{"compound": "K3LiCr2O8", "space_group": "P-3m1, trigonal", "system": "ion: K, by: vacancy, directions: 3", "method": "a learned potential (on structures that it relaxed and DFT didn't)", "MLIP migration energy for three-dimensional vacancy-mediated K diffusion [eV]": 1.19}